Computed values

amorphous Al₂O₃ bearing 7.2 OH groups per square nanometer, O atom (bonded to C and Hf, and to Al of the surface) of intact adsorbed Hf(MeCp)2Me(OMe), coverage 0.45 per nm² / HSE06 ΔSCF on r²SCAN+rVV10 geometries (remark: not checked against measurements; one small patch, and a learned potential made the glass; the surface is metastable, as it has a lower form; a bond of the surface opens) / core-level O 1s binding-energy shift (relative to O bonded to C and Hf in gaseous Hf(MeCp)2Me(OMe)) 0.35 eV
NH₂O⁻ attack on a GeH(SiH₃)₂-SiH₃ cluster representing SiGe with Ge–Si bond rupture in aqueous medium, 3 further explicit waters, etchant at 1 mol/L, direct path with no adduct / r²SCAN-D4/SMD//B3LYP-D4 (remark: this method missed its lab check) / Gibbs energy of the reactant complex relative to the separated reactants (25 °C) 28.8 kJ/mol / Gibbs energy of the intermediate relative to the separated reactants (with the bond broken and a new group on the center, 25 °C) 124.8 kJ/mol / Gibbs energy of the second transition state relative to the separated reactants (Ge-O forms and H transfer, 25 °C) 130.4 kJ/mol / Gibbs energy of the product complex relative to the separated reactants (25 °C) 44.7 kJ/mol
bare α-quartz SiO₂(0001) surface closed by Si–O–Si bridges, Al atom (bonded to 3 Cl, and to O of the surface) of intact adsorbed AlCl3, coverage 0.70 per nm² / r²SCAN ΔSCF on r²SCAN+rVV10 geometries (remark: its lab check passed, but had no case like this; its calibration, in a metal, may not carry over) / core-level Al 2p3/2 binding energy (from the vacuum level of the adsorbate-free surface, calibrated to one measured line) 80.83 eV
tungsten monocarbide in #187, La-for-W substitution (La(W)) / PBEsol on r²SCAN geometries (remark: not checked against measurements; may not be converged with the cell's size) / solution energy (against bulk La and bulk W) 6.83 eV